Experimentally, ZnS (β, F-43m) has a band gap of 3.6 eV (0 K). According to r²SCAN+rVV10, ZnS (No. 156) has a calculated largest gap near E_F of 2.739 eV and a calculated energy gap between occupied and unoccupied states of 2.739 eV.
According to HSE06, the (11-20) surface of LuCuO2 (R-3m) (3.4 Å film) has a calculated direct band gap of 3.538 eV.
According to HSE06, a (0001)-oriented Mg4NiCu2 surface (No. 166) (t_film = 14.0 Å) has an electronic density of states near the Fermi level (within about 0.2 eV) of 0.388 states/eV per atom.
At the r²SCAN level, a neutral Te vacancy (next to 5 Pb and 1 Sr) in SrPb3Te4 (Cmmm) (32-atom cell) shows a mean radial shift ⟨Δr⟩ of the defect's first neighbours (negative if inward) of -0.115 Å and a largest displacement magnitude among host-lattice atoms of 0.565 Å.
According to HSE06, BaSrPd2Pb6 (Amm2) has a ΔH_f of -0.53 eV atom⁻¹.
According to r²SCAN, a (101)-oriented Ba3Mg2 surface (No. 123) (t_film = 4.2 Å) has a WF of 2.58 eV.
At the PBEsol level, TiSnS4 (No. 74) shows an average volume per atom of 21.2 A^3/atom.
According to PBEsol, ordered TaW0.5Mo0.5 (No. 99) has a ΔH_f of -0.11 eV atom⁻¹.
According to optB88-vdW, Pb substituting for Zn in chalcopyrite ZnSiP2 (I-42d) (1 in 8) has a calculated energy gap between occupied and unoccupied states of 0.000 eV.
According to AM05+SOC, Hf4Co7Ge6 (No. 229) has an electronic density of states near the Fermi level (within about 0.4 eV) of 0.522 states/eV per atom.
At the r²SCAN level, neutral antisite cobalt on the tantalum sublattice in Ti2Ta2Co (No. 139) (pure-element reservoirs, 25-atom supercell) (remark: doubtful) shows a ΔE_f of -0.56 eV.
According to r²SCAN+D3(BJ), a neutral native selenium interstitial in Sn2Pt3S2Se8 (No. 156) (45-atom supercell) has an electronic density of states near the Fermi level (within about 0.4 eV) of 0.139 states/eV per atom.
According to PBEsol, YCo2AlC (No. 63) has an electronic density of states near the Fermi level (within about 0.4 eV) of 0.623 states/eV per atom.
At the BEEF-vdW level, ordered ScSi1.5Ge1.5 (No. 12) (remark: doubtful: it includes the strain energy of another functional's geometry) shows a ΔH_f of -0.31 eV atom⁻¹.
At the r²SCAN+rVV10 level, a (001)-oriented CoPd2 surface (No. 139) (t_film = 22.2 Å) shows an electronic density of states near the Fermi level (within about 0.2 eV) of 0.704 states/eV per atom, an electron spin polarization in an energy window around E_F of -56.87 % and a maximum atom-resolved spin moment of 2.265 μB.
According to HSE06, a neutral hydrogen interstitial in ordered Mg0.25Cd0.5Zn0.25Se (No. 6) (32-atom supercell) has a calculated largest gap near E_F of 1.091 eV, a calculated energy gap between occupied and unoccupied states of 0.616 eV, a net spin magnetisation per cell of 1 μB and a maximum atom-resolved spin moment of 0.155 μB.